We ran DFT-r2SCAN on orthorhombic Cu2 La3 Rh2 Si4 in Immm, no. 71 and found that its colour parameter L* is 74, its a* value is 3, its b* coordinate in CIELAB colour space is 3 and its CIE 1976 a,b chroma is 4.
When Ag2AuBi in Cmcm is calculated with DFT-r2SCAN, the colour parameter L* is 86, the a* value is -1, the b* coordinate in CIELAB colour space is 5 and the CIE 1976 a,b chroma is 5.
We ran DFT-r2SCAN on tetragonal Pt1 Rh9 V2 in P4/mmm, no. 123 and found that its colour parameter L* is 90, its a* value is 0.00, its b* coordinate in CIELAB colour space is 1 and its CIE 1976 a,b chroma is 1.
We ran DFT-r2SCAN on triclinic Ir1 Se2 Te1 in P1, no. 1 and found that its colour parameter L* is 73, its a* value is -1, its b* coordinate in CIELAB colour space is 1 and its CIE 1976 a,b chroma is 2.
We ran r2SCAN+rVV10 on monoclinic Hf2 Te3 in P2₁/m, no. 11 and found that its colour parameter L* is 65, its a* value is 2, its b* coordinate in CIELAB colour space is -4 and its CIE 1976 a,b chroma is 4.
When Zr3IrCu2Al3 in P-62m is calculated with DFT-r2SCAN, the colour parameter L* is 77, the a* value is 1, the b* coordinate in CIELAB colour space is 5 and the CIE 1976 a,b chroma is 5.
When hexagonal Au5 Eu1 in P6/mmm, no. 191 is calculated with DFT-r2SCAN, the colour parameter L* is 80, the a* value is 3, the b* coordinate in CIELAB colour space is 11 and the CIE 1976 a,b chroma is 12.
We ran DFT-r2SCAN on orthorhombic Si4 Sr3 in Immm, no. 71 and found that its colour parameter L* is 59, its a* value is 4, its b* coordinate in CIELAB colour space is -14 and its CIE 1976 a,b chroma is 15.
We ran DFT-r2SCAN on tetragonal La1 N1 Pd1 Si1 in P4/nmm, no. 129 and found that its colour parameter L* is 60, its a* value is -2, its b* coordinate in CIELAB colour space is 5 and its CIE 1976 a,b chroma is 5.
When tetragonal Ge3 La2 Li1 Pt4 in P4̄m2, no. 115 is calculated with DFT-r2SCAN, the colour parameter L* is 72, the a* value is 3, the b* coordinate in CIELAB colour space is 4 and the CIE 1976 a,b chroma is 5.
We ran r2SCAN+rVV10 on monoclinic I2 Na1 in C2/c, no. 15 and found that its colour parameter L* is 66, its a* value is -1, its b* coordinate in CIELAB colour space is 1 and its CIE 1976 a,b chroma is 2.
We ran DFT-r2SCAN on Y5AgS4 in C2/m and found that its colour parameter L* is 79, its a* value is 0.00, its b* coordinate in CIELAB colour space is 14 and its CIE 1976 a,b chroma is 14.